Computed values

Co at the (11-23)[1-100] symmetric tilt grain boundary of hcp Ru (substitutional at the most compressed Ru site, one solute per 0.83 nm²) was studied in r2SCAN (remark: this method missed its lab check), where its impurity segregation energy with respect to the substitutional position in bulk Ru (negative = attractive) equals -0.17 eV.

Within r2SCAN, P at the coincidence interface of Ru(0001) with Ti-terminated TiN(111) (substituting for Ru 1.2 Å from the interface plane, one solute atom per 1.01 nm², matched at 16:13 surface cells, rotated by 13.9°, TiN strained by 0.3% and 0.3%) (remark: not checked against measurements; an idealized interface, with no sites tried inside the TiN) is found to have an impurity segregation energy with respect to the substitutional position in bulk Ru (negative = attractive) of -1.39 eV.